Calculated properties

Compound, Space group, Case, Method, Surface energy [J/m²]
Al1 Nb1 Ti2, I4/mmm, (112) facet, r2SCAN, 2.2
Pd2 Sc1 Y1, Fm-3m, (111) facet, r2SCAN, 1.3
rutile MgF2, P42/mnm, (100) facet, r2SCAN, 0.9
Nb2 Si1, I4/mcm, (101) facet, r2SCAN, 2.5